Simulation summary

## Re2Ni3Ir4 (P4/mmm)
r2SCAN meta-GGA results
max. atomic moment: 0.72 μB
Js: 0.09 T
spin polarization ratio at the Fermi energy (absolute value): 3 %
energy by which FM order is favored over the best competing order: 8 meV per magnetic atom

## CrNi6As (Fm-3m, cubic)
DFT (PBE) results
ΔEf: -0.1 eV atom⁻¹

## BaZnS2 (P3m1, trigonal)
DD-r²SCANH with spin-orbit coupling results
Eg^dir − Eg (DD-r2SCANH): 0.00 eV

## Fe6Co9Cu (Pm-3m, cubic)
r2SCAN meta-GGA results
ΔEf: -0.1 eV atom⁻¹

## NdMnPdGe2 (I-4m2)
r2SCAN meta-GGA results
crystallographic density Dx: 7.92 g/cm³
DOS(EF): 0.315 per eV per atom

## Hf6Re2C7 (P-3m1, trigonal), nonmagnetic calculation
r2SCAN meta-GGA results
ΔEf: -0.8 eV atom⁻¹

## CeNiSn (Pnma, orthorhombic)
r2SCAN meta-GGA results
crystallographic density Dx: 8.13 g/cm³
signed distance to the hull of all other phases (positive above): 27 meV atom⁻¹
atomisation energy per atom: 4.59 eV atom⁻¹
DOS(EF): 1.12 per eV per atom

## PtI3Cl (P-1, triclinic)
r²SCAN+rVV10 results
crystallographic density Dx: 6.24 g/cm³
signed distance to the hull of all other phases (positive above): 13 meV atom⁻¹
atomisation energy per atom: 2.65 eV atom⁻¹

## NaIn2GaF6 (Fm-3m, cubic)
HSE06 hybrid DFT results
calculated band-gap energy: 4.1 eV

## CsVO2 (Pnma)
PBE+U results
average volume per atom: 20 A^3/atom

## Hf5Si3C (P63/mcm)
r2SCAN meta-GGA results
average volume per atom: 16 A^3/atom

## MgScAlO4 (R3m, rhombohedral)
r2SCAN meta-GGA results
ΔEf: -3.4 eV atom⁻¹

## NaMn2AsTe (P3m1)
r²SCAN+rVV10 results
calculated band-gap energy: 0.5 eV

## CdB2O4 (C2)
r2SCAN meta-GGA results
crystallographic density Dx: 5.32 g/cm³
atomisation energy per atom: 5.77 eV atom⁻¹

## BaSrScNbO6 (R3, rhombohedral)
HSE06 hybrid DFT results
average volume per atom: 13 A^3/atom

## LiLaTe2 (I41/amd)
r²SCAN+rVV10 results
crystallographic density Dx: 5.19 g/cm³
signed distance to the hull of all other phases (positive above): 52 meV atom⁻¹
atomisation energy per atom: 4.28 eV atom⁻¹

## MnO2 (Fd-3m), compare: structure
PBEsol against the same structure results
PBEsol energy above the lower-energy polymorph reported for this attempt: 91 meV atom⁻¹

## Nb3Br8 (triniobium octabromide) (P3m1, trigonal)
r²SCAN+D4 results
ΔEf: -1.1 eV atom⁻¹

## Pd6Al2Ge (P-62m)
r2SCAN meta-GGA results
K0: 164 GPa

## Fe8Ir3Al (Imm2, orthorhombic)
r2SCAN meta-GGA results
average volume per atom: 13 A^3/atom

## Y2CuGaTe4 (R3m, rhombohedral)
r²SCAN+rVV10 results
crystallographic density Dx: 5.84 g/cm³
signed distance to the hull of all other phases (positive above): 107 meV atom⁻¹
atomisation energy per atom: 4.29 eV atom⁻¹

## RbFeZnAs2 (P42/mmc, tetragonal)
r²SCAN+rVV10 results
magnetic moment: 0.0 μB per atom

## Li3Fe2O5 (C2/m, monoclinic)
r²SCAN+U results
average volume per atom: 9 A^3/atom

## SrAlF5 (strontium aluminum fluoride) (Pnma, orthorhombic)
r2SCAN meta-GGA results
magnetic moment: 0.0 μB per atom

## Cs2Ta4O11 (Imm2, orthorhombic)
r2SCAN meta-GGA results
magnetic moment: 0.0 μB per atom

## RhO (rhodium monoxide) (P42/mmc, tetragonal)
r2SCAN meta-GGA results
crystallographic density Dx: 8.71 g/cm³
atomisation energy per atom: 4.81 eV atom⁻¹
DOS(EF): 0.598 per eV per atom

## CrSbPo (Pca21, orthorhombic)
r²SCAN+rVV10 results
average volume per atom: 26 A^3/atom

## Mn2WF7 (P-1, triclinic)
r²SCAN+U results
crystallographic density Dx: 5.34 g/cm³
signed distance to the hull of all other phases (positive above): 66 meV atom⁻¹

## U2O3Cl4 (C2/m, monoclinic)
r²SCAN+rVV10 results
average volume per atom: 19 A^3/atom

## Rb2VCl6 (I4/mmm)
DFT (PBE) results
crystallographic density Dx: 2.72 g/cm³
signed distance to the hull of all other phases (positive above): -48 meV atom⁻¹
atomisation energy per atom: 3.33 eV atom⁻¹
DOS(EF): 0.57 per eV per atom

## Cs3HgCd2P3 (Pmmn, orthorhombic)
r²SCAN+rVV10 results
magnetic moment: 0.0 μB per atom

## AgIO4 (silver metaperiodate) (I41/a, tetragonal)
r2SCAN meta-GGA results
magnetic moment: 0.0 μB per atom